{"compound": "the reaction TiCpCl3* → Ti(cyclo[CCHCHCHCH])Cl3* + H* on Al-terminated Al3Ti(110) precovered with 2.9 CH3CH(CH2)CH3 per nm²", "system": "1.4 nm² cell", "method": "r2SCAN+rVV10//rev-vdW-DF2", "remark": "the same calculation in rev-vdW-DF2 missed its lab check on clean surfaces' barriers; the layer rearranges into a higher form than its reference, and a lower one may exist; the search may have missed a lower arrangement of the layer", "change in apparent activation energy relative to the clean surface, both measured from the gas phase [eV]": 0.15}